Computed values

| Compound | Space group | Theory | V/N [Å^3/atom] |
|---|---|---|---|
| Pd5PbGe | P4/mmm, #123 | HSEsol | 16.0 |